Within r2SCAN+rVV10, the reaction Si-O + H2 → Si-H + H-O of one molecule with one Si-O bond in amorphous La2Si2O7 (at one 1.59 Å bond picked for a low transition state, with the attacked Si bonded to 4 O, and the leaving O to 1 Si and 2 La at angles of 94° and 114° to the bond, with the molecule beside it, before it reacts) (remark: a learned potential made the glass) is found to have a separation between the Si under attack and the departing O of 1.58 Å, a distance between the attacked Si and the attacking H of the molecule of 3.59 Å, a H(attacking)–H(transferred) distance of 0.75 Å and a distance between the leaving O and the transferred H of 2.94 Å.
Within r2SCAN+rVV10, the reaction Si-O + HCl → Si-Cl + H-O of one molecule with one Si-O bond in borophosphosilicate glass with three B and two P to 14 Si (modelled as Si28B6P4O75) (at one 1.62 Å bond picked for a low transition state, with the attacked Si bonded to 4 O, and the leaving O to 2 Si at an angle of 137° to the bond, in the product) (remark: the glass is a bond-switching model) is found to have a separation between the Si under attack and the departing O of 3.18 Å, a r(Si_attacked–Cl_molecule) of 2.06 Å, a distance of the transferred hydrogen atom from the molecule's chlorine atom of 2.21 Å and a distance between the leaving O and the transferred H of 0.97 Å.